Computed values

| crystal | system | theory | WBI(B–O_leaving) | q_IAO(central B) [e] | IAO charge on the leaving O [e] |
|---|---|---|---|---|---|
| third transition state in the aqueous cleavage of the B-O bond of B(OH)2-OSi(OH)3 (a cluster model of borosilicate glass) by acid hydrolysis with H3O⁺ | 2 further explicit waters, etchant at 1 mol/L, associative path; at this point: B-O breaks and H transfer | ωB97M-V/SMD//B3LYP-D4 | 0.45 | 0.93 | -0.79 |